Simulation summary

thortveitite-type In2Ge2O7 in C2/m; r²SCAN; formation energy per atom: -1.8 eV per atom
delafossite copper indium oxide; r2SCAN+rVV10; formation energy per atom: -1.4 eV per atom
monoclinic Cu₂CdSnSe₃S in Cm, monoclinic; HSE06; calculated lowest direct bandgap: 0.74 eV; calculated band gap in the presence of spin-orbit coupling: 0.68 eV
Cr6O11 in P-1, (01-1) surface; r²SCAN; surface energy: 1.4 J m⁻²